Relaxed structures from a DFT study of amorphous Mo60N15O25; melt-quenched

They can include metastable forms, forms that only their symmetry keeps from distorting, and reference structures, such as a clean host or a free molecule. Many lattices were held, and may come from another functional. Learned potentials proposed many of the starting structures, and made any amorphous part.

A cell of the glass (84 Mo, 21 N and 35 O atoms), relaxed in PBEsol with its volume free:
140
Lattice="12.034 0 0 0 12.034 0 0 0 12.034" pbc="T T T"
Mo 8.981 8.545 0.089
Mo 11.25 10.294 0.135
O 7.912 0.888 0.341
O 5.314 3.025 0.321
Mo 1.651 11.816 0.346
O 5.407 0.376 0.386
Mo 11.121 0.918 0.354
Mo 11.131 3.601 0.398
Mo 6.313 10.483 0.433
N 2.674 3.109 0.547
Mo 1.88 4.936 0.588
N 10.06 6.893 0.554
O 5.026 8.902 0.591
O 7.39 7.392 1.079
O 9.791 2.276 1.362
O 2.924 10.57 1.443
O 11.998 8.978 1.548
Mo 8.521 11.329 1.685
O 10.597 11.451 1.722
Mo 1.446 2.137 1.791
O 4.218 5.04 1.828
Mo 5.78 6.422 1.827
Mo 4.118 0.198 1.91
Mo 6.645 1.27 1.927
Mo 8.566 4.04 1.945
O 10.565 4.721 2.007
N 1.159 6.062 2.124
Mo 4.386 2.979 2.247
O 1.019 0.237 2.362
N 6.864 4.944 2.417
Mo 7.639 8.853 2.438
Mo 9.964 6.607 2.532
Mo 4.755 9.395 2.517
Mo 10.262 9.522 2.519
Mo 1.267 10.053 2.52
N 3.119 1.58 2.986
Mo 0.274 4.395 3.087
Mo 2.761 5.38 3.124
N 4.629 7.413 3.074
Mo 9.479 1.601 3.314
Mo 0.785 7.409 3.517
N 2.388 8.77 3.489
Mo 6.471 11.114 3.459
N 4.408 11.177 3.588
Mo 6.663 3.334 3.797
N 10.756 7.962 3.76
Mo 7.894 5.995 3.885
O 11 2.968 3.983
O 10.709 0.34 4.149
Mo 4.882 1.195 4.239
Mo 2.54 2.961 4.342
N 4.635 3.348 4.291
Mo 0.59 11.748 4.262
N 7.503 9.649 4.429
Mo 9.126 11.082 4.435
Mo 5.937 8.224 4.524
Mo 9.227 3.725 4.718
Mo 3.325 7.415 4.691
Mo 8.924 8.258 4.768
Mo 7.523 1.191 4.986
Mo 10.927 6.311 5.114
Mo 11.372 9.477 5.096
O 2.463 11.497 5.21
O 1.193 1.654 5.265
Mo 1.86 9.574 5.291
N 7.318 4.69 5.422
Mo 1.444 5.472 5.452
O 4.991 6.739 5.516
Mo 4.508 10.615 5.469
Mo 0.105 3.38 5.656
O 11.984 11.198 6.083
N 10.428 4.605 6.179
Mo 7.389 10.721 6.238
O 8.948 0.035 6.266
O 2.131 3.787 6.311
Mo 4.349 2.883 6.376
O 5.809 9.26 6.49
Mo 2.714 0.904 6.587
O 2.734 6.686 6.594
Mo 0.904 7.633 6.597
Mo 7.325 3.124 6.719
Mo 6.144 5.71 6.757
Mo 8.72 5.708 6.821
Mo 5.392 0.747 6.897
Mo 7.48 7.993 7.078
Mo 10.117 8.342 7.19
Mo 10.381 10.991 7.182
O 3.873 11.325 7.288
O 4.484 4.633 7.38
N 2.153 9.279 7.405
Mo 10.023 3.058 7.487
Mo 11.4 5.706 7.613
O 10.907 1.281 7.924
O 7.012 11.925 7.896
Mo 2.716 4.432 8.326
O 1.785 0.748 8.411
Mo 3.109 7.714 8.38
Mo 0.591 2.448 8.478
O 4.934 6.713 8.599
O 11.901 10.72 8.593
Mo 5.738 3.636 8.721
Mo 0.516 8.771 8.746
Mo 5.516 8.808 8.681
O 0.673 4.647 8.759
Mo 3.147 10.25 8.94
O 9.068 10.941 8.913
Mo 7.765 1.441 8.999
Mo 3.718 1.728 9.1
Mo 8.511 4.123 9.238
Mo 6.908 6.338 9.219
Mo 9.778 6.947 9.266
Mo 8.051 9.213 9.442
N 2.266 3.004 9.612
Mo 6.14 11.321 9.568
N 4.403 0.006 9.809
Mo 10.506 9.793 9.825
Mo 10.415 1.852 9.896
Mo 11.019 4.344 10.049
Mo 0.645 0.12 10.128
O 3.902 8.727 10.054
N 7.113 2.871 10.237
Mo 1.712 5.836 10.227
Mo 4.454 5.972 10.546
N 8.175 7.391 10.498
N 6.247 9.593 10.473
O 2.233 10.943 10.641
Mo 2.017 8.27 10.686
N 10.761 11.899 10.66
Mo 5.56 1.599 10.786
Mo 3.791 3.615 10.932
N 0.207 9.033 10.876
Mo 8.724 11.727 10.858
Mo 11.354 7.243 11.135
Mo 1.163 2.44 11.254
Mo 6.474 4.484 11.4
Mo 8.756 5.659 11.472
Mo 6.374 7.866 11.458
Mo 8.689 2.605 11.643
O 0.101 5.362 11.637
O 2.889 6.676 11.752

A cell of the glass (84 Mo, 21 N and 35 O atoms), relaxed in PBEsol with its volume free:
140
Lattice="12.0401 0 0 0 12.0401 0 0 0 12.0401" pbc="T T T"
Mo 8.962 8.531 0.095
Mo 11.225 10.284 0.117
O 7.946 0.877 0.347
O 5.308 3.02 0.341
Mo 1.652 11.928 0.336
O 5.425 0.397 0.405
Mo 11.246 0.882 0.422
Mo 11.118 3.624 0.382
N 2.668 3.195 0.5
Mo 1.872 5.015 0.549
Mo 6.292 10.517 0.45
N 10.026 6.877 0.56
O 5.028 8.917 0.605
O 7.295 7.438 1.063
O 9.83 2.275 1.369
O 12 8.999 1.521
O 2.87 10.653 1.475
Mo 8.488 11.3 1.688
O 10.521 11.424 1.685
Mo 4.126 0.196 1.918
Mo 1.581 2.396 1.915
Mo 8.55 4.014 1.947
O 4.215 5.034 1.866
Mo 5.782 6.417 1.894
Mo 6.695 1.266 1.956
O 10.545 4.731 2.003
O 0.662 0.624 2.12
N 1.126 6.083 2.121
Mo 4.358 2.962 2.276
N 6.827 4.882 2.43
Mo 9.914 6.603 2.536
Mo 7.63 8.835 2.456
Mo 4.774 9.403 2.528
Mo 10.278 9.507 2.529
Mo 1.286 10.022 2.534
N 3.096 1.523 3.046
Mo 0.264 4.386 3.044
Mo 2.734 5.404 3.121
N 4.587 7.423 3.079
Mo 9.423 1.62 3.326
Mo 0.82 7.459 3.513
Mo 6.498 11.122 3.488
N 2.415 8.841 3.618
N 4.452 11.171 3.591
N 10.757 7.928 3.748
Mo 6.644 3.308 3.84
Mo 7.85 5.99 3.865
O 10.99 2.984 3.971
O 10.686 0.358 4.128
Mo 0.528 11.735 4.105
Mo 4.882 1.165 4.253
N 4.63 3.319 4.328
Mo 2.54 2.953 4.409
N 7.508 9.64 4.448
Mo 9.149 11.07 4.443
Mo 5.929 8.216 4.531
Mo 9.222 3.74 4.725
Mo 3.316 7.438 4.74
Mo 8.913 8.239 4.774
Mo 7.545 1.168 5.011
Mo 10.976 6.314 5.114
Mo 11.33 9.412 5.11
O 2.506 11.552 5.11
O 1.171 1.646 5.253
N 7.316 4.685 5.43
Mo 1.452 5.472 5.438
Mo 1.777 9.678 5.368
O 4.994 6.721 5.512
Mo 4.492 10.585 5.471
Mo 0.089 3.387 5.642
O 0.136 11.078 6.01
N 10.445 4.62 6.175
O 9.005 0.006 6.277
O 2.09 3.79 6.337
Mo 7.449 10.69 6.272
Mo 4.358 2.82 6.413
O 5.817 9.257 6.494
Mo 2.645 0.862 6.574
O 2.736 6.663 6.617
Mo 0.921 7.621 6.603
Mo 7.341 3.115 6.733
Mo 6.15 5.714 6.776
Mo 8.724 5.7 6.819
Mo 5.384 0.679 6.907
Mo 7.484 7.987 7.076
Mo 10.109 8.336 7.218
Mo 10.464 10.97 7.156
O 3.837 11.31 7.281
O 4.504 4.6 7.37
N 2.125 9.278 7.448
Mo 10.058 3.047 7.484
Mo 11.409 5.712 7.626
O 10.953 1.259 7.903
O 7.057 11.961 7.878
Mo 2.738 4.423 8.324
O 1.822 0.718 8.414
Mo 3.11 7.696 8.386
Mo 0.622 2.416 8.466
O 4.963 6.721 8.55
O 11.926 10.708 8.597
Mo 5.778 3.635 8.719
O 0.695 4.633 8.741
Mo 5.501 8.817 8.671
Mo 0.509 8.745 8.763
O 9.08 10.939 8.914
Mo 7.816 1.434 9.014
Mo 3.145 10.25 8.967
Mo 3.77 1.715 9.121
Mo 8.545 4.111 9.229
Mo 6.91 6.319 9.235
Mo 9.792 6.948 9.291
Mo 8.041 9.197 9.457
Mo 6.144 11.363 9.527
N 2.304 2.988 9.601
Mo 10.494 9.788 9.818
N 4.389 12.015 9.826
Mo 10.47 1.842 9.882
Mo 11.053 4.332 10.045
Mo 0.667 0.122 10.134
O 3.908 8.711 10.059
N 7.149 2.867 10.242
Mo 1.715 5.855 10.192
Mo 4.464 5.957 10.524
N 8.162 7.371 10.515
N 6.216 9.656 10.451
Mo 2.009 8.315 10.7
O 2.233 10.911 10.698
N 10.791 11.92 10.697
Mo 5.592 1.601 10.8
Mo 3.831 3.632 10.929
N 0.194 9.047 10.882
Mo 8.766 11.765 10.864
Mo 1.18 2.485 11.233
Mo 11.344 7.264 11.164
Mo 6.523 4.45 11.425
Mo 6.371 7.945 11.406
Mo 8.786 5.616 11.463
O 0.078 5.382 11.633
Mo 8.737 2.596 11.657
O 2.892 6.707 11.717

A cell of the glass (84 Mo, 21 N and 35 O atoms), relaxed in PBEsol with its volume free:
140
Lattice="12.0626 0 0 0 12.0626 0 0 0 12.0626" pbc="T T T"
Mo 2.774 9.13 0.171
Mo 10.221 11.105 0.21
Mo 11.63 1.07 0.282
Mo 1.833 4.546 0.277
O 10.753 8.082 0.527
Mo 6.737 3.047 0.648
N 5.912 9.391 0.688
Mo 8.651 1.023 0.833
Mo 7.721 5.699 0.87
N 1.35 0.508 1.114
Mo 3.74 2.771 1.274
Mo 10.333 4.002 1.331
Mo 5.926 0.507 1.395
Mo 2.447 6.543 1.432
Mo 3.264 11.981 1.499
Mo 5.232 6.885 1.637
O 3.715 8.317 1.716
O 8.636 2.812 1.75
O 1.731 3.296 1.933
Mo 0.814 10.729 1.855
N 0.479 6.842 1.961
Mo 10.488 6.639 2.059
Mo 7.32 8.508 2.066
Mo 10.293 9.404 2.14
O 11.475 1.915 2.213
N 5.479 2.422 2.219
Mo 5.119 10.067 2.437
Mo 8.075 11.072 2.37
N 9.232 5.143 2.536
Mo 5.405 4.502 2.623
Mo 0.523 4.908 2.619
N 3.794 5.772 2.812
Mo 10.832 12.043 2.85
Mo 1.427 1.509 2.96
Mo 7.311 2.023 3.093
O 9.026 7.815 3.07
O 1.635 9.553 3.213
Mo 7.614 6.098 3.408
Mo 4.348 1.322 3.59
Mo 2.918 3.898 3.663
Mo 0.603 7.838 3.714
N 9.639 10.599 3.73
Mo 10.62 2.309 4.038
N 6.798 4.124 3.978
Mo 2.812 11.022 3.975
O 4.171 9.491 4.129
Mo 10.61 4.834 4.177
Mo 6.371 11.648 4.444
O 8.66 2.184 4.592
Mo 5.88 8.508 4.583
O 6.085 1.622 4.73
Mo 3.298 6.423 4.652
Mo 10.281 7.546 4.705
Mo 8.993 0.185 4.848
Mo 8.301 9.607 4.928
Mo 11.237 10.038 4.913
Mo 0.4 0.438 5.01
N 8.974 5.86 5.029
O 6.527 6.659 5.049
O 4.141 12 5.098
Mo 5.27 3.517 5.331
Mo 8.251 4.06 5.342
N 1.883 7.655 5.297
Mo 0.659 3.238 5.397
O 1.177 10.648 5.373
Mo 2.929 1.681 5.544
Mo 0.697 5.922 5.614
N 6.406 10.1 5.737
N 11.238 1.763 5.943
O 11.231 4.595 6.122
Mo 2.845 4.571 6.311
Mo 5.115 6.36 6.47
Mo 8.018 7.074 6.501
O 8.826 0.651 6.724
O 4.468 2.27 6.827
O 10.067 7.267 6.752
Mo 9.972 9.268 6.899
O 9.058 3.22 7.116
Mo 7.762 11.018 7.076
O 2.314 0.43 7.199
Mo 10.74 0.226 7.428
Mo 2.162 7.444 7.359
Mo 5.84 8.838 7.362
Mo 0.884 11.04 7.386
Mo 7.439 4.354 7.504
N 0.147 6.479 7.462
O 6.313 0.183 7.694
Mo 10.876 2.827 7.684
N 4.105 7.679 7.71
O 0.763 3.197 7.839
O 0.884 9.02 7.757
Mo 5.001 3.953 7.915
O 4.479 10.293 8.129
N 8.426 5.932 8.165
N 9.525 10.689 8.237
Mo 10.516 5.773 8.252
O 3.032 4.192 8.443
Mo 1.295 5.23 8.532
Mo 5.195 1.477 8.554
Mo 1.067 1.284 8.721
Mo 6.566 6.654 8.723
Mo 3.879 6.054 9.003
Mo 8.181 9.2 9.036
Mo 3.178 11.763 9.038
Mo 11.979 7.614 9.122
O 3.22 1.721 9.205
Mo 6.233 10.694 9.191
O 10.401 3.968 9.402
Mo 4.267 8.74 9.517
Mo 1.538 9.591 9.63
O 8.306 1.771 9.86
Mo 6.641 3.144 9.927
O 5.431 4.862 9.853
O 11.512 9.398 9.949
Mo 11.671 11.453 9.94
Mo 8.927 11.777 9.862
Mo 10.436 1.755 9.977
N 5.021 0.083 10.079
N 10.568 6.639 10.187
O 7.678 7.545 10.159
N 3.175 10.258 10.541
N 0.439 1.367 10.558
O 1.011 5.132 10.645
Mo 2.138 6.945 10.64
O 9.123 9.863 10.842
Mo 6.743 0.827 10.976
Mo 4.086 1.534 11.114
Mo 9.61 5.033 11.078
Mo 6.012 8.088 11.247
Mo 1.789 11.803 11.275
O 3.172 3.326 11.383
O 7.899 4.066 11.411
Mo 9.12 7.386 11.583
Mo 4.854 10.799 11.672
Mo 4.612 4.841 11.845
Mo 11.843 6.365 11.86
Mo 0.265 9.273 11.906
O 10.198 2.463 11.952
N 6.066 6.227 11.96
Mo 7.506 10.39 11.983

A cell of the glass (84 Mo, 21 N and 35 O atoms), relaxed in PBEsol with its volume free:
140
Lattice="12.071 0 0 0 12.071 0 0 0 12.071" pbc="T T T"
Mo 2.412 0.14 0.044
Mo 5.498 7.378 0.15
Mo 8.248 2.696 0.244
Mo 11.714 1.791 0.399
Mo 5.507 1.909 0.364
N 4.349 0.191 0.567
N 4.627 3.763 0.669
Mo 10.258 4.915 0.668
O 11.491 9.357 0.661
Mo 10.42 7.595 0.843
Mo 10.812 11.158 0.83
Mo 4.149 10.206 0.916
N 0.622 12.016 0.931
O 1.913 4.493 1.031
O 2.52 1.899 1.219
N 6.849 6.039 1.162
N 3.999 6.507 1.254
Mo 1.273 9.995 1.34
O 11.647 6.112 1.522
O 11.443 3.407 1.595
O 1.588 7.873 1.565
O 9.097 8.982 1.635
N 6.031 10.429 1.6
O 9.596 1.707 1.823
Mo 7.98 10.738 1.766
Mo 7.935 7.45 2.102
Mo 1.153 2.911 2.405
Mo 7.835 4.64 2.406
Mo 5.407 0.158 2.463
Mo 7.634 1.62 2.466
Mo 3.491 8.158 2.455
Mo 5.027 3.565 2.654
Mo 5.537 6.473 2.815
Mo 0.466 0.242 2.918
O 11.003 8.136 2.955
Mo 9.992 3.32 3.071
Mo 9.996 6.284 3.098
O 3.001 3.481 3.211
Mo 10.009 0.239 3.272
Mo 6.079 9.207 3.269
N 6.858 3.25 3.423
Mo 1.058 8.011 3.521
Mo 2.464 10.517 3.489
O 3.707 0.038 3.655
Mo 9.242 9.265 3.699
O 1.611 1.637 3.916
O 11.947 3.858 3.886
O 1.52 6.085 4.009
Mo 11.773 9.96 4.009
N 3.987 6.988 4.168
Mo 3.709 1.899 4.302
Mo 7.538 11.563 4.333
Mo 3.624 5.062 4.361
Mo 6.166 1.918 4.747
Mo 11.846 2.007 4.747
O 0.992 11.331 4.651
Mo 6.474 4.671 4.829
Mo 7.711 7.033 4.826
O 10.963 6.239 4.941
Mo 3.284 8.825 5.097
Mo 4.993 11.231 5.052
N 10.514 0.559 5.267
N 5.268 9.163 5.31
Mo 8.9 1.855 5.408
Mo 9.411 4.903 5.384
Mo 0.637 4.993 5.356
O 0.225 8.528 5.38
Mo 5.196 6.983 5.746
Mo 7.268 9.344 5.718
O 2.35 4.212 5.799
Mo 10.296 8.078 5.826
Mo 9.637 10.948 5.937
N 4.49 2.307 6.025
N 7.666 5.473 6.276
O 0.713 1.684 6.498
N 7.139 1.745 6.516
O 11.093 4.36 6.45
O 1.077 6.4 6.603
Mo 4.14 4.201 6.673
N 2.712 9.76 6.806
Mo 5.303 0.695 6.881
N 10.512 9.586 7.187
Mo 11 0.997 7.273
Mo 7.452 3.612 7.26
Mo 1.824 8.04 7.309
O 5.054 5.809 7.459
Mo 4.775 9.146 7.478
Mo 9.969 3.227 7.77
Mo 8.688 8.72 7.794
N 6.737 9.164 7.862
Mo 8.156 0.822 7.971
Mo 11.904 5.542 7.998
Mo 8.496 6.2 7.968
O 3.691 0.857 8.055
Mo 0.892 2.724 8.216
O 2.908 3.344 8.156
Mo 3.221 11.09 8.183
O 5.699 3.53 8.297
Mo 3.815 7.01 8.485
N 10.025 5.187 8.735
Mo 10.056 11.05 8.656
O 12.059 11.572 8.677
O 6.187 0.576 8.79
Mo 11.208 8.404 8.788
O 1.066 9.124 8.904
Mo 6.905 10.672 9.218
Mo 2.141 4.671 9.495
Mo 6.163 5.225 9.484
Mo 6.61 7.845 9.477
Mo 2.713 1.775 9.576
N 8.553 11.827 9.747
Mo 1.684 10.9 9.782
Mo 0.304 1.067 9.909
Mo 6.625 2.47 9.896
O 4.091 5.276 9.889
Mo 1.212 7.294 9.862
Mo 9.512 1.553 10.027
Mo 8.623 4.259 9.974
N 0.352 5.494 9.973
O 3.11 7.901 10.109
O 10.817 9.848 10.173
Mo 11.501 3.721 10.296
Mo 10.512 6.465 10.289
Mo 4.334 9.521 10.31
O 4.671 2.065 10.499
Mo 9.167 8.787 10.518
Mo 5.164 0.058 10.649
O 10.81 0.389 11.325
N 7.372 8.136 11.344
Mo 8.116 6.321 11.515
Mo 7.667 0.24 11.624
O 10.187 2.923 11.634
N 2.515 10.133 11.559
Mo 6.508 9.833 11.675
Mo 1.715 2.897 11.782
Mo 3.517 5.207 11.841
Mo 0.732 5.67 11.946
O 9.001 10.717 12.033
Mo 6.38 4.421 12.058
Mo 2.877 7.794 12.059
